Simulation summary

Within DFT-PBEsol, Na2CuAs (Cmcm) is found to have a ΔE_f of -0.33 eV/atom.